formula & system & method & remark & result \\
\hline
aqueous [Si(C6H4NO2)(OH)3] & trigonal bipyramidal, singlet, ligand bound by 1 carboxyl O and 1 ring N; ligand, in any protonation state: picolinate & ωB97M-V/SMD//B3LYP-D4 with no outer waters & - & Wiberg bond order between silicon and the coordinated carboxyl oxygen 0.55; Wiberg bond order between silicon and the coordinated ring nitrogen 0.37; lowest Si–hydroxide bond order (Wiberg) 0.66; greatest Wiberg bond index from Si to a hydroxido ligand 0.72 \\
3C-SiC (F-43m) with As on 1.56% of the C sites (7.6×10²⁰ cm⁻³) & periodic array of neutral dopants, at the undoped r2SCAN lattice, no spin-orbit coupling & DFT-r2SCAN & the same calculation in HSE06 missed its lab check & optical (conductivity) effective mass of electrons 0.341 mₑ; Drude plasma frequency 1.75 eV \\
the gas-phase reaction InMe2(hmds) → InMe2 + hmds & hmds: bis(trimethylsilyl)amido & CCSD(T)//PBE0-D3(BJ) & not checked against measurements & bond-breaking enthalpy at 298 K 360.8 kJ/mol \\
amorphous indium gallium zinc oxide with an atomic ratio of In:Ga:Zn = 4:1:1 & hydroxyl's O at interstitial H (charge +1) & r2SCAN with a full core hole & such values missed their lab check; a learned potential made the glass; some sites aren't minima in HSE06; some sites include a lasting rearrangement of the glass & mean O K-edge absorption onset over 16 sites (cross-section threshold 0.25 Mb, 1 eV broadening, calibrated to the measured ZnO peak) 533.27 eV; 16-site minimum of the O K-shell photoabsorption threshold E_th (0.25 Mb crossing, 1 eV smearing, calibrated to the experimental ZnO peak position) 532.78 eV; highest site-resolved O K-edge NEXAFS onset (16 sites, threshold of 0.25 Mb, spectra broadened by 1 eV and calibrated to the experimental peak of ZnO) 534.05 eV; spread (1 s.d.) of the X-ray absorption onset at the oxygen K edge among 16 sites 0.33 eV; mean O K-edge absorption onset over the 3 sites bonded to 2 In (cross-section threshold 0.25 Mb, 1 eV broadening, calibrated to the measured ZnO peak) 532.95 eV; average O K-edge NEXAFS onset energy (5 sites each bonded to 2 In and 1 Zn, 0.25 Mb cross-section criterion, 1 eV broadening, aligned using the experimental ZnO peak) 533.22 eV \\
Ga(OH)2(H2O)–AsH2 + H2O (aqueous Ga–As cleavage, GaAs cluster model) & 3 further explicit waters, in pure water, hydrolysis & PBE0-D3(BJ)/SMD//B3LYP-D4 & this method missed its lab check; includes the metal's uptake of water; the metal may hold too few waters & Gibbs free energy of association of the separated reactants into the reactant complex at 25 °C -7.7 kJ/mol; free energy of TS1 (H transfer) relative to isolated reactants at 25 °C 57.2 kJ/mol; G_rel of the intermediate (bond retained, no new ligand but H₂O on the metal, T = 25 °C, isolated reactants as zero) 26.6 kJ/mol; relative Gibbs energy of the post-reaction complex (25 °C, separated reactants as zero) 1.7 kJ/mol \\
gaseous SiH2(NHtBu)2⁺ & doublet, cation of: bis(tert-butylamino)silane (BTBAS) & ωB97X-D3(BJ) & - & lowest Hirshfeld spin population on one tert-butylamido ligand 0.09; highest Hirshfeld spin population on one tert-butylamido ligand 0.87 \\
the Σ3 (331)/(5 5 11)[1-10] asymmetric tilt grain boundary in fcc Ir & - & RPBE & the same calculation in r2SCAN missed its lab check & grain boundary energy 0.768 J m-2 \\
amorphous HfO2 with 6.7 OH groups/nm² & N atom (bonded to 3 C, and to Hf of the surface) of intact adsorbed NMe3, coverage 0.84 per nm² & HSE06 ΔSCF on r2SCAN+rVV10 geometries & its lab check passed, but had no case like this; one small patch, and a learned potential made the glass & N 1s core ionization energy (relative to the vacuum level of the surface with no adsorbate, calibrated using one experimental peak) 404.72 eV \\
bare Mo(110) & reaction aniline → NHPh* + H* (dissociative adsorption), 1.12 nm² cell & r2SCAN+rVV10 & - & R(H-N) in the transition-state geometry, bond broken 1.40 Å; lower bound on ν‡ (imaginary mode, absolute value) 1365 1/cm \\
aqueous conversion of [Au(C2H5NO2)(OH)(H2O)2]²⁺ (square planar, singlet, ligand bound by 1 amine N, protonated at carboxyl O) to [Au(C2H5NO2)(OH)(H2O)]²⁺ (square planar, singlet, ligand bound by 1 amine N and 1 carboxyl O, protonated at carboxyl O) & balanced by liquid water; ligand, in any protonation state: glycinate & LC-ωPBE-D3(BJ)/SMD//B3LYP-D4 with no outer waters & not checked against measurements & standard Gibbs energy change at 25 °C -3.4 kJ/mol \\
gas-phase reaction MoF6 + C6H5OH → Mo(OC6H5)F5 + HF & second reactant: a molecular model of a phenolic hydroxyl; surface modeled: an oxidised carbon mask, or a resist & transition-state theory with Eckart tunneling on PW6B95-D3(BJ)//ωB97X-D3(BJ) & not checked against measurements & log₁₀[k_∞(100 °C)/(cm³ molec⁻¹ s⁻¹)] -22.5; log₁₀[k_∞(200 °C)/(cm³ molec⁻¹ s⁻¹)] -21.0; log₁₀[k_∞(300 °C)/(cm³ molec⁻¹ s⁻¹)] -20.0; log₁₀[k_∞(400 °C)/(cm³ molec⁻¹ s⁻¹)] -19.3 \\
Ge-I & N_Ge defect, at the measured lattice, charge 0, spin 1/2, about C3v symmetry, nucleus: Ge with 4 Ge at 2.44 to 2.49 Å, 2.49 Å from the atom with the most spin, mean of 6 alike & r2SCAN on HSE06 geometries & probably depends on the cell's size; sensitive to the k-mesh; rough, as it's sensitive to the k-mesh; the isotropic part lacks core polarization & isotropic hyperfine coupling A_iso of the ⁷³Ge nucleus -8.06 MHz; uniaxial part (A∥ − A_iso)/2 of the Ge-73 hyperfine tensor -0.66 MHz \\
perovskite SrTiO3 with 1 Na for Sr and 1 F for O in 8 formula units & lowest arrangement found, stress-free, space group Cm, pseudocubic axes a ≤ b ≤ c & DFT (LDA) & the same calculation in PBEsol on the r2SCAN+rVV10 structure missed its lab check & optical dielectric constant ε_opt (E ∥ a) 5.90; optical dielectric constant along the b axis 6.13; ε_∞ along c 6.13 \\
low-density a-InGaZnO4 model with ρ = 5.24 g·cm⁻³ & Ga atom (bonded to 4 O at 1.82 to 1.88 Å) (the higher in coupling of 2 such), defect-free, quenched sample 7 & r2SCAN with semicore states & such values missed their lab check; a learned potential made the glass & ⁷¹Ga quadrupole coupling C_Q (eQV_zz/h) 17.6 MHz \\
NH3 adsorbed on Ru(0001) precovered with 1.3 dmbd per nm² & 1.59 nm² cell, dmbd: 2,3-dimethylbutadiene & rev-vdW-DF2 & this method missed its lab check on clean surfaces; the clean surface's cell may differ in width & ΔΔE_ads vs. clean surface (positive = weaker binding) 0.19 eV \\
fcc-Ir(111)/bcc-W(110) (2 ML)/fcc-Ir(111) junction & listed from the bottom up, matched at 15:14:15 surface cells, strained by up to 1.8%, each crystal's close-packed rows turned from the last one's by 11° then 11°, the two leads twinned & PBEsol + SOC + Landauer transport & the same calculation in r2SCAN missed its lab check on sharp joins of pure metals; an idealized interface & Sharvin-corrected specific resistance 1.52 fΩ m²; average electron reflection coefficient 73.2 %; Landauer conductance per unit cross-sectional area 0.4809 ×10¹⁵ S/m² \\
Pca2₁ HfO2 with 6.25% Ca on cation sites, compensated by vacancies on 3.12% of O sites & (001) film at 0% biaxial strain, one quasi-random Hf30Ca2O62 cell & r2SCAN+rVV10 & - & Q_Bader(Ca), mean 1.58 e; Q_Bader(Hf), mean 2.72 e; Q_Bader(O), mean -1.37 e \\
Si-doped polar orthorhombic ZrO2 (Pca2₁) with Si on 6.25% of cation sites & (111) film at 0% biaxial strain, one quasi-random Zr30Si2O64 cell, uniform polarization reversal with the polar and spacer layers swapping roles & DFT (LDA) & not checked against measurements & switching barrier E_b 11.2 meV per formula unit; energy of the switched state relative to the initial state, with the dopant sites unchanged 0.0 meV per formula unit; P_s along c (ΔP/2) 44.3 μC/cm² \\
W(100) without adsorbates & one impact of a neutral 15 eV He atom, incident along the normal, on a line that passes 1.86 Å from W at the top and 1.99 Å from W at the top, slab at 0 K & r2SCAN molecular dynamics & one trajectory, not a mean & depth of the lowest point of the He trajectory below the topmost target atom (negative above it) 1.23 Å; distance of closest approach between the projectile and any W atom 1.15 Å; peak recoil kinetic energy of any single W atom in the slab 1.41 eV \\
breaking of the Si-Ge bond in a cluster model of SiGe, Si(OH)3-GeH3, on reaction with F⁻ in the aqueous phase & 3 further explicit waters, etchant at 1 mol/L, associative path & ωB97M-V/C-PCM//B3LYP-D4 & this method missed its lab check; the change with temperature is unreliable; ωB97M-V's barriers for Ge and SiGe are far above those from measured etch rates & common logarithm of the transition-state theory (TST) rate per bond per second in 1 molar etchant at 80 °C 6.5 \\
amorphous In-Ga oxide (In:Ga = 1:1) & O atom (bonded to 1 In and 2 Ga at 1.86 to 2.16 Å), defect-free, quenched sample 1 & HSE06 on r2SCAN geometries & such values missed their lab check; a learned potential made the glass; the sign means little, as η is near 1 & C_Q(¹⁷O) 3.88 MHz \\
low quartz (SiO2) & Pb_Si defect, net spin 1 μB at charge -1 and 0 μB at charge -2 & DD-r2SCAN & - & (1-/2-) double acceptor level above the valence band 6.73 eV; (1-/2-) double acceptor level below the conduction band 3.85 eV \\
a 4-atom Ni cluster on Si(111), with one CH3 on each top Si atom & lowest flat-lying form & r2SCAN+rVV10 & may include a change of the surface itself; an atom lies within the surface; the flat form isn't level & closest Ni···Ni contact within the cluster 2.53 Å; shortest adsorbate–H(surface) distance 1.71 Å; net spin magnetization of the cluster by Hirshfeld partitioning 0.0 μ_B; cluster–substrate binding energy excluding the relaxation of the detached cluster (positive = bound) 11.05 eV \\
pair of neutral Nb and Cs atoms in vacuum & lowest electronic state found, relative to the separate atoms & scalar-relativistic r2SCAN & not checked against measurements & pair interaction energy at an interatomic distance of 0.35 Å 8588.1 eV; pair interaction energy at an interatomic distance of 0.4 Å 5908.4 eV; pair interaction energy at an interatomic distance of 0.45 Å 4252.8 eV; pair interaction energy at an interatomic distance of 0.5 Å 3164.3 eV; pair interaction energy at an interatomic distance of 0.6 Å 1819.9 eV; pair interaction energy at an interatomic distance of 0.7 Å 1060.0 eV \\
bare TiN(100) slab & reaction Mo(NMe2)4 → Mo(NMe2)3* + NMe2* (Mo(NMe2)4 = tetrakis(dimethylamido)molybdenum), 1.16 nm² cell & r2SCAN+rVV10 & not checked against measurements & ΔE, separated reactants → adsorbed products -3.15 eV \\
amorphous SiO_x (x = 1.5) in a supercell of composition Si44O66 & reaction Si-Si + HF → Si-F + H-Si of one molecule with one Si-Si bond, at one 2.33 Å bond picked as typical, with the attacked Si bonded to 1 O and 3 Si, and the leaving Si to 3 O and 1 Si at angles of 105°, 110° and 115° to the bond & transition-state theory on r2SCAN+rVV10 & not checked against measurements; the glass is a bond-switching model; other bonds change too; no tunnelling or back reaction & base-10 logarithm of the ZPE-inclusive rate prefactor in s⁻¹ at 25 °C 14.7; log10 rate coefficient (s⁻¹, molecule already at the bond, 400 °C) 5.3; log10 of the number of reactions per bond per second at 400 °C when equilibrated with the gas at 1 bar -2.5; base-10 logarithm of the ZPE-inclusive rate prefactor in s⁻¹ at 400 °C 13.9; log10 rate coefficient (s⁻¹, molecule already at the bond, 900 °C) 8.8; log10 of the number of reactions per bond per second at 900 °C when equilibrated with the gas at 1 bar 1.0 \\
amorphous Ga2O3 & Ga atom (neighbours O at 1.89, 1.91, 2.03 and 2.06 Å; H at 1.52 Å; nearest metal Ga at 2.84 Å; 1.52 Å from the defect) at an O vacancy holding one H (charge -1; as H on metal; the missing O was bonded to 3 Ga; nearest metals Ga at 1.6 Å, Ga at 1.6 Å, Ga at 2.1 Å, Ga at 3.3 Å and Ga at 3.4 Å) & DFT-r2SCAN & such values missed their lab check; a learned potential made the glass; metals trap two of the electrons, and in HSE06 such forms are almost never as stable as charge +1 & ⁷¹Ga quadrupole coupling C_Q (eQV_zz/h) -36.7 MHz; EFG asymmetry parameter η 0.19 \\
wurtzite Al0.75Sc0.25N alloyed with Zn and Si at 4.17% and 4.17% of the cation sites, respectively & stress-free, one quasi-random Al32Sc12Si2Zn2N48 cell & r2SCAN+rVV10 & this method missed its lab check & optical dielectric constant normal to the c-axis 4.87; ε_∞,∥ 5.09 \\
bare (111) surface of Cu2O & ordered monolayer of the carboxylic acid C9H18O2 (R-COOH → RCOO* + H*, R = octyl, H* on a surface anion), 3.23 molecules per nm², 1 per cell & rev-vdW-DF2 & this kind of calculation missed its lab check; such tilts were far too large; a non-stoichiometric surface may be more stable; protons moved, so the layer isn't quite the equation's product; includes a rearrangement of the surface & chain tilt θ_t away from the perpendicular to the surface 53 degrees \\
amorphous indium zinc oxide with an atomic In:Zn ratio of 1:5 & Zn atom (neighbours O at 1.95, 2.00, 2.02 and 2.02 Å; nearest metal Zn at 2.74 Å; 2.42 Å from the defect) at interstitial H (charge 0; as H on metal; nearest metals Zn at 1.7 Å, Zn at 1.7 Å, Zn at 2.4 Å, Zn at 2.7 Å and Zn at 2.8 Å) & LAK on r2SCAN geometries & a learned potential made the glass; this form is never the stable one in HSE06 & spin-up minus spin-down s-electron count in the atomic PAW sphere -0.002 electrons; spin-up minus spin-down p occupancy of the atom's PAW sphere -0.002 electrons; d component of the site-projected spin magnetisation (PAW sphere) 0.001 electrons \\
an extra Sn atom in organosilicate glass (SiCOH) with CH2 as a quarter of its bridges & Fermi level at mid-gap & DFT-r2SCAN & not checked against measurements; the glass is a bond-switching model; no lower charge was tried & equilibrium charge state 0.00 e \\
initial complex of Al(CH3)2Cl with Al(C2H5)3 on the gas-phase ligand-exchange pathway to Al(C2H5)(CH3)2 + Al(C2H5)2Cl & singlet & PW6B95-D3(BJ)//ωB97X-D3(BJ) & not checked against measurements & H_rel (298 K, separated reactants as zero) -96.2 kJ/mol \\